At the HSE06 level, a N substitutional on O (NO) in α-quartz silica (charge 0, spin 1/2, about C1 symmetry, nucleus: O with 2 Si at 1.61 Å, 2.69 Å from the atom with the most spin, the higher in isotropic coupling's size of 2 such) shows a net p spin on the atom (in its PAW sphere) of 0.028 electrons.
According to HSE06, the H-O pair (H_i–O_i) in m-hafnium oxide (charge 0, spin 1/2, about C1 symmetry, nucleus: O with 1 H at 0.97 Å and 3 Hf at 2.26 to 2.38 Å, part of the defect, 2.02 Å from the atom with the most spin) (remark: this charge is never the stable one) has a net p spin on the atom (in its PAW sphere) of 0.219 electrons.